Calculated properties

| Crystal | Symmetry | Functional | E$_f$ [eV per atom] |
|---|---|---|---|
| NbBTe | R$\bar{3}$m | r2SCAN+D3(BJ) | -0.64 |